Simulation summary

Task: estimate the r²SCAN result for the (10-10) surface of wurtzite SiGe (space group P63mc) (10.3 Å film, hydrogen-capped).
Answer: ionization energy 4.58 eV

Task: estimate the PET-OMat-S (machine-learned potential) result for a neutral Ca interstitial (Ca(i)) in Ca2HfZrS6 (space group R3, #146) (30 atoms per supercell, pure elements as reference).
Answer: formation energy -1.73 eV

Task: estimate the rev-vdW-DF2 result for a P-for-S substitution (PS) in PdSeS (space group Pca21, #29) (12.5% P-doped).
Answer: lattice constant a 6.910 Å, lattice constant b 5.829 Å, lattice constant c 5.770 Å and mean distance from the doped site to its 3 nearest neighbours 2.354 Å

Task: estimate the r²SCAN result for the (11-20) surface of Ga2AlPAs2 (space group P3m1) (8.0 Å film).
Answer: ionization energy 5.51 eV

Task: estimate the GGA-PBEsol result for a freestanding sheet of BiSbSeSTe.
Answer: electron affinity 4.80 eV

Q: What does LDA give for 1T-HfSe2 (space group P-3m1, #164)?
A: The calculated gap between filled and empty levels is 0.092 eV.

Q: What does LDA give for the (101) surface of beta-Hg (space group I4/mmm) (12.5 Å film) (remark: doubtful: it includes the strain energy of another functional's geometry)?
A: The surface energy is 0.43 J/m².

Q: What does PBE+D3(BJ) give for a freestanding sheet of CdI2-type HfS2 (2 ML)?
A: The cleavage energy is 0.41 J/m².

Task: estimate the LDA result for a neutral Al vacancy defect (VAl) (next to 8 Al, 3 Nb and 1 Ta) in TaNbAl6 (space group C2/m, #12) (supercell of 24 atoms).
Answer: density of states within about 0.4 eV of the Fermi level 0.389 states/eV per atom

Q: What does LDA give for the (10-10) surface of dhcp Al (space group P63/mmc) (9.9 Å film)?
A: The surface energy is 1.10 J/m².
In experiments on Al (fcc, Fm-3m), the mean surface energy is 1.1 J/m².

Task: estimate the GGA-PBEsol result for the 2H-SiC(11-20) surface (space group P63mc, #186) (6.2 Å thick hydrogen-passivated film).
Answer: ionization energy 5.28 eV

Q: What does GGA-PBE give for the HfOs(110) surface (space group Pm-3m, #221) (6.8 Å thick film) (remark: doubtful: it includes the strain energy of another functional's geometry)?
A: The surface energy is 2.59 J/m².

Task: estimate the PBE+D3(BJ) result for Ga2TeSe (space group P-6m2, #187).
Answer: lattice constant a 3.940 Å and lattice constant c 16.30 Å

Task: estimate the GGA-PBE result for SrPbS2O6 (space group Pm).
Answer: mean electronic relative permittivity 3.696 and long-wavelength refractive index (mean over directions) 1.923

Q: What does GGA-PBE give for the (110) surface of rock-salt BaO (space group Fm-3m) (5.9 Å film)?
A: The electron affinity is 1.57 eV.
In the lab, BaO (Fm-3m) shows an electron affinity of 1 eV.

Task: estimate the LDA result for Sc2AlN3 (space group Cmcm).
Answer: calculated band gap 0.27 eV

Task: estimate the GGA-PBEsol result for the GeSiN2O(010) surface (space group Cm, #8) (6.0 Å thick film).
Answer: electron affinity 4.70 eV

Q: What does PET-OMat-S+D3(BJ) (machine-learned potential) give for HfSSe (space group C2/m, #12)?
A: The volume is 23.1 Å³ per atom.

Q: What does GGA-PBE give for the (001) surface of Nb (space group Im-3m) (16.5 Å film)?
A: The density of states within about 0.2 eV of the Fermi level is 1.275 states/eV per atom.

Q: What does GGA-PBEsol give for the MnP-type PdGe(001) surface (9.3 Å thick film)?
A: The mean distance to the nearest neighbour is 2.487 Å, the distance between the film's outermost nuclei is 8.291 Å and the shortest distance between two atoms is 2.465 Å.

Task: estimate the GGA-PBEsol result for SnCdTe2 (space group R-3m, #166) (remark: doubtful).
Answer: density of states within about 0.4 eV of the Fermi level 0.254 states/eV per atom

Task: estimate the r²SCAN result for the ZnHgSTe(11-20) surface (space group P3m1, #156) (4.3 Å thick film).
Answer: surface energy 0.18 J/m²

Q: What does GGA-PBEsol give for NaLi3Nb4O12 (space group R3, #146)?
A: The formation energy is -2.65 eV per atom.

Task: estimate the vdW-DF result for the Cd2SeTe(11-20) surface (space group R3m, #160) (8.9 Å thick film).
Answer: calculated smallest direct gap 1.312 eV